[r²SCAN+rVV10//rev-vdW-DF2] conversion of an adsorbed C6 ring into an adsorbed C6 chain on Ru(10-15), chain-C6: a chain of bare carbon atoms, ring-C6: a ring of bare carbon atoms (remark: not checked against measurements): Δ_rE for separately adsorbed species = -1.86 eV
[r²SCAN+rVV10//rev-vdW-DF2] surface reaction C2H5_ads → CH3CH_ads + H_ads on single-crystal Mo(321) (remark: not checked against measurements): Δ_rE for separately adsorbed species = -0.12 eV
[optB88-vdW//rev-vdW-DF2] surface reaction SiCl(CH3)3_ads → Si(CH3)3_ads + Cl_ads on single-crystal Ir(111) (remark: not checked against measurements): Δ_rE for separately adsorbed species = -0.61 eV
[optB88-vdW//rev-vdW-DF2] splitting of Rh(C2H4)(PF3)2* into Rh(PF3)2* + C2H4* on the mixed aluminum/rhodium-terminated RhAl(110) surface (remark: this method puts whole depositions too far uphill): Δ_rE for separately adsorbed species = -0.54 eV
[optB88-vdW//r²SCAN+rVV10] amorphous SiO2 with 4.1 OH per nm², reaction O-[C6H15Si]* + HfCp(NMe2)3 → O-Hf(C5H5)(NMe2)2* + [C6H15Si]NMe2 (HfCp(NMe2)3 = (cyclopentadienyl)tris(dimethylamido)hafnium) at a full inhibitor layer of butyl(dimethylamino)dimethylsilane (bound by SiMe2(nBu)(NMe2) + H* → SiC6H15* + C2H7N; 2.1 per nm²), less one molecule per cell,, 1.45 nm² cell (remark: not checked against measurements; one patch of a glass that a learned potential made; the slab has a lower form): final-state energy with products adsorbed, relative to reactants at infinite separation = -0.31 eV
[rev-vdW-DF2] (CH3)2NNH2* fragmentation step giving N(CH3)2* + NH2* on an Rh(111) slab (remark: not checked against measurements): Δ_rE for separately adsorbed species = -1.04 eV
[optB88-vdW//rev-vdW-DF2] step in which adsorbed C2H4 and adsorbed O react to give adsorbed CH2CH and adsorbed OH on Cu(111) (remark: not checked against measurements): Δ_rE for separately adsorbed species = 0.17 eV
[rev-vdW-DF2] Cl loss from SiCl4* to give SiCl3* and Cl* on the Si-terminated (10-11) facet of hexagonal-phase MoSi2 (remark: not checked against measurements): Δ_rE for separately adsorbed species = -0.81 eV
[HSE06-D3(BJ)//r²SCAN+rVV10] otherwise H-covered Si(110), reaction AsH2* + H* → AsH* + H2(g) (elimination from an adsorbed fragment; the group's H leaves with the other site's H) at two bonded surface atoms (Si-AsH2 and Si-H), 1.25 nm² cell (remark: not checked against measurements): reaction energy (to the separated products, at the best site found) = 1.44 eV